* KBiTe2 (10-14) (R-3m, #166): r2SCAN+rVV10 ionization potential 4.84 eV
* Cs2Ca2TeO6 (C2/m), (001) surface: r²SCAN ionization potential 2.38 eV
* InGeSe (0001) (R-3m, #166): r²SCAN ionization potential 5.73 eV